Within vdW-DF2, Cu<sub>2</sub>HgSiTe<sub>3</sub>S [Cm] is found to have a volume of 29.3 Å³/atom.
Sc<sub>5</sub>ZrAu<sub>4</sub> [P4/mmm] was studied in mBEEF, where its density of states within about 0.2 eV of the Fermi level equals 0.759 states/eV per atom.